Calculations on the Mn-Pd-Ag compound MnPd$_2$Ag [P4/mmm, tetragonal] with DFT (r2SCAN) yield a magnetic moment of 0.00 μB/atom. With r2SCAN+rVV10, we obtain for C$_{11}$H$_6$ClO$_3$P [P$\bar{1}$, triclinic] a valence-band separation E$_{v1}$ − E$_{v2}$ of 0.00 eV. Calculations on Ga$_2$Te$_2$S [Cc, monoclinic] with r2SCAN+rVV10 yield a valence-band separation E$_{v1}$ − E$_{v2}$ of 0.51 eV. With r2SCAN+rVV10, we obtain for the barium tantalum selenide BaTa$_3$Se$_6$ [P6$_3$/mcm, hexagonal] a Drude plasma energy ħΩ_p of 1.95 eV, a Fermi velocity v$_F$ (rms) of 3.08 ×10⁵ m/s, an interconnect figure of merit ρλ of 40.2 ×10⁻¹⁶ Ω m², a smallest intraband plasma frequency of 1.19 eV, a ħω_p (max) of 2.24 eV and a ρλ product along the best axis of 30.8 ×10⁻¹⁶ Ω m². Calculations on Y2SnGe2 [Cmmm] with DFT (r2SCAN) yield an average net Bader charge per Y atom of 1.59 e, an average net Bader charge per Sn atom of -0.91 e and an average net Bader charge per Ge atom of -1.13 e. With DFT (r2SCAN), we obtain for the palladium phosphide PdP$_4$ [P2$_1$/c, monoclinic] a B$_0$ of 95 GPa. Calculations on the V-Mo-Rh-Pt compound VMoRhPt [Pmmm, orthorhombic] with DFT (r2SCAN) yield an ε″ (interband, 0.5 eV) of 44, an ε″ (interband, 0.75 eV) of 29, an ε″ (interband, 1 eV) of 41, an ε″ (interband, 1.25 eV) of 48, an ε″ (interband, 1.5 eV) of 44 and an ε″ (interband, 2 eV) of 44. Calculations on Gd3S4 [I-43d] with DFT (r2SCAN) yield a heat of formation of -2.28 eV atom⁻¹. Calculations on the La-Mg-Ga compound La$_2$MgGa [P4/mmm, tetragonal] with DFT (r2SCAN) yield an elastic tensor component C$_{11}$ of 59.4 GPa, an elastic tensor component C$_{12}$ of 35.1 GPa, an elastic tensor component C$_{13}$ of 34.9 GPa, an elastic tensor component C$_{33}$ of 47.0 GPa, an elastic tensor component C$_{44}$ of 34.0 GPa and an elastic tensor component C$_{66}$ of 33.4 GPa. With r2SCAN+rVV10, we obtain for RbAuBr3 [C2/m] a theoretical smallest direct gap of 0.51 eV and a bandgap calculated with spin–orbit coupling (SOC) of 0.39 eV. Calculations on Pm2TbYN4 [P2/m] with DFT (r2SCAN) yield an electron band mass of 0.17 mₑ. With DFT (r2SCAN), we obtain for the Sc-Hf-Al compound ScHf$_3$Al$_8$ [P3m1, trigonal] a volume-specific absorption cross-section σ$_{abs}$/V of a small sphere in H₂O (400–700 nm) of 11 μm²/μm³ and a volume-specific absorption cross-section σ$_{abs}$/V of a small sphere in H₂O (700–1350 nm) of 3.9 μm²/μm³.